{"compound": "cubic Cl6Fr2Ru", "space_group": "No. 225", "method": "r²SCAN+rVV10", "enthalpy of formation [eV/atom]": -1.58}
{"compound": "cubic Ag3GaIn8", "space_group": "No. 221", "method": "r²SCAN", "enthalpy of formation [eV/atom]": -0.05}
{"compound": "monoclinic C12H16FeN2O8", "space_group": "No. 12", "method": "r²SCAN+rVV10", "enthalpy of formation [eV/atom]": -0.55}
{"compound": "hexagonal FeV3Zr2", "space_group": "No. 194", "method": "r²SCAN", "enthalpy of formation [eV/atom]": -0.05}
{"compound": "monoclinic C6H4N2O7U", "space_group": "No. 5", "method": "r²SCAN+rVV10", "enthalpy of formation [eV/atom]": -1.03}
{"compound": "monoclinic Br4CuMg", "space_group": "No. 12", "method": "r²SCAN+rVV10", "enthalpy of formation [eV/atom]": -1.03}
{"compound": "monoclinic As2La6SSe3", "space_group": "No. 12", "method": "r²SCAN+rVV10", "enthalpy of formation [eV/atom]": -2.19}
{"compound": "hexagonal GeNbNi6", "space_group": "No. 187", "method": "r²SCAN", "enthalpy of formation [eV/atom]": -0.17}
{"compound": "monoclinic AgBiC2O6", "space_group": "No. 15", "method": "r²SCAN", "enthalpy of formation [eV/atom]": -1.22}
{"compound": "orthorhombic Co5La12Zn", "space_group": "No. 71", "method": "r²SCAN", "enthalpy of formation [eV/atom]": -0.04}
{"compound": "trigonal ClSiYb", "space_group": "No. 164", "method": "r²SCAN+rVV10", "enthalpy of formation [eV/atom]": -1.59}
{"compound": "orthorhombic HRbTe", "space_group": "No. 38", "method": "r²SCAN+rVV10", "enthalpy of formation [eV/atom]": -0.68}
{"compound": "Sr6MnN5", "space_group": "P63/mcm", "method": "r²SCAN", "enthalpy of formation [eV/atom]": -0.80}
{"compound": "orthorhombic BiNiSe", "space_group": "No. 31", "method": "r²SCAN", "enthalpy of formation [eV/atom]": -0.25}
{"compound": "CuAsF6", "space_group": "Fm-3m", "method": "r²SCAN", "enthalpy of formation [eV/atom]": -2.00}
{"compound": "Ti2NiRu", "space_group": "P4/mmm", "method": "r²SCAN", "enthalpy of formation [eV/atom]": -0.58}
{"compound": "orthorhombic BiNi2S", "space_group": "No. 51", "method": "r²SCAN+rVV10", "enthalpy of formation [eV/atom]": -0.25}
{"compound": "orthorhombic As3Sc2Zr", "space_group": "No. 62", "method": "r²SCAN", "enthalpy of formation [eV/atom]": -1.51}
{"compound": "monoclinic Ir3Zn7", "space_group": "No. 12", "method": "r²SCAN", "enthalpy of formation [eV/atom]": -0.25}
{"compound": "tetragonal CaGe6Mn4", "space_group": "No. 121", "method": "r²SCAN", "enthalpy of formation [eV/atom]": -0.08}
{"compound": "triclinic C24H12B2N4O4", "space_group": "No. 2", "method": "r²SCAN+rVV10", "enthalpy of formation [eV/atom]": -0.08}
{"compound": "cubic Fe4MoTa", "space_group": "No. 216", "method": "r²SCAN", "enthalpy of formation [eV/atom]": 0.01}
{"compound": "CeOAt", "space_group": "P4/nmm", "method": "r²SCAN+rVV10", "enthalpy of formation [eV/atom]": -2.86}
{"compound": "triclinic C4H12O14P2Zn", "space_group": "No. 2", "method": "r²SCAN+rVV10", "enthalpy of formation [eV/atom]": -1.26}